Au$_5$BiS$_4$(100) surface (P$\bar{1}$, No. 2), 8.1 Å film by DFT (PBEsol) -> CBM depth below vacuum 4.45 eV